Computed values

rev-vdW-DF2 gives the Hf(NH2)Cl3 adsorbate on the Hf/N-terminated HfN(100) facet (remark: the program warned about an electronic state) a net Bader charge on the adsorbate of -0.85 e, a work function change on adsorption (one adsorbate per 1.03 nm²) of 0.36 eV and a highest harmonic wavenumber of the adsorbate of 3423 cm-1. rev-vdW-DF2 gives Al(CH3)Cp adsorbed on Al-terminated Al3Ta(110) a net Bader charge on the adsorbate of -0.29 e, a work function change on adsorption (one adsorbate per 1.4 nm²) of -0.36 eV and a highest harmonic wavenumber of the adsorbate of 3133 cm-1. rev-vdW-DF2 predicts that cyclo[CCHCHCHCH] adsorbed on W(110) has a net Bader charge on the adsorbate of -1.01 e, a work function change on adsorption (one adsorbate per 1.14 nm²) of -0.64 eV and a highest harmonic wavenumber of the adsorbate of 3126 cm-1. r2SCAN+rVV10 predicts that Si2Cl6 adsorbed on Ge(100)-(2×1), with one Cl on each dimer atom (coverage 0.78 per nm², intact) has a net Bader charge on the adsorbate of 0.00 e and a vacuum level shift on adsorption of 0.04 eV. r2SCAN+rVV10 gives SF4 adsorbed on TiN(111) with a full monolayer of NH at the next N lattice sites (adsorbed without dissociation, 1.08/nm²) (remark: an idealized termination) a net Bader charge on the adsorbate of -0.22 e and a work function change on adsorption of 0.98 eV. rev-vdW-DF2 predicts that CH3CH2C adsorbed on Si-terminated ZrSi2(021) (axes c < a < b) has a net Bader charge on the adsorbate of -1.70 e, a work function change on adsorption (one adsorbate per 0.92 nm²) of -0.45 eV and a highest harmonic wavenumber of the adsorbate of 3002 cm-1. r2SCAN+rVV10 predicts that MeNH2 adsorbed on bare NiSi(010), in the setting Pnma, whose b is the shortest axis (coverage 0.89 per nm², intact) (remark: the thin slab distorts; the surface is metastable, as it has a lower form) has a net Bader charge on the adsorbate of -0.03 e and a work function change on adsorption of -0.93 eV. rev-vdW-DF2 gives the CH3NC adsorbate on the Al/Rh-terminated RhAl(110) facet a net Bader charge on the adsorbate of -0.03 e, a work function change on adsorption (one adsorbate per 1.01 nm²) of -1.28 eV and a highest harmonic wavenumber of the adsorbate of 3011 cm-1. r2SCAN+rVV10 gives adsorption system of GeCl4 on hydroxylated Al2O3(0001) (α phase), 15.3 bridging OH nm^-2 (adsorbed without dissociation, 0.73/nm²) a net Bader charge on the adsorbate of 0.02 e and a vacuum level shift on adsorption of 0.00 eV. r2SCAN+rVV10 gives ZnMe2 adsorbed on α-quartz SiO2(0001) with 9.7 geminal silanols per nm² (adsorbed without dissociation, 0.70/nm²) a net Bader charge on the adsorbate of 0.00 e and a vacuum level shift on adsorption of 0.08 eV. rev-vdW-DF2 predicts that CH3N(C)CH on the (0001) surface of ruthenium has a net Bader charge on the adsorbate of -0.65 e, a work function change on adsorption (one adsorbate per 1.02 nm²) of -0.90 eV and a highest harmonic wavenumber of the adsorbate of 3053 cm-1. rev-vdW-DF2 gives Mo(H2O)(NH2)* on the Mo/N-terminated β-Mo2N(001) surface a net Bader charge on the adsorbate of 0.03 e, a work function change on adsorption (one adsorbate per 1.08 nm²) of -0.57 eV and a highest harmonic wavenumber of the adsorbate of 3530 cm-1. r2SCAN+rVV10 gives SiPh(OMe)3 adsorbed on Si(100)-(2×1), with one H on each dimer atom (coverage 0.42 per nm², intact) a net Bader charge on the adsorbate of -0.01 e and a vacuum level shift on adsorption of -0.26 eV. rev-vdW-DF2 gives MoO((CH3)3CN) adsorbed on the Mo (321) facet a net Bader charge on the adsorbate of -1.46 e, a work function change on adsorption (one adsorbate per 1.11 nm²) of -0.69 eV and a highest harmonic wavenumber of the adsorbate of 3006 cm-1. rev-vdW-DF2 gives O_ad on acac/Ir(111) with an acac areal density of 3.1 nm⁻² (1.61 nm² cell, acac: acetylacetonate) (remark: the layer rearranges into a lower form than its reference; the search may have missed a lower arrangement of the layer) a net Bader charge on the adsorbate of -0.80 e, a work function change on adsorption of 0.01 eV and a highest harmonic wavenumber of the adsorbate of 502 cm-1. rev-vdW-DF2 predicts that Ni(iPr-amd)2 adsorbed on Al/Ni-terminated NiAl(110) precovered with 2.4 CH3 per nm² (1.64 nm² cell, iPr-amd: N,N'-diisopropylacetamidinate) has a net Bader charge on the adsorbate of -0.38 e, a work function change on adsorption of -1.47 eV and a highest harmonic wavenumber of the adsorbate of 3075 cm-1.